{"compound": "Rb5Cl3Br2", "space_group": "Immm", "method": "PET-OMat-S (machine-learned potential)", "G_Hill [GPa]": 7.09, "E_VRH [GPa]": 18.03}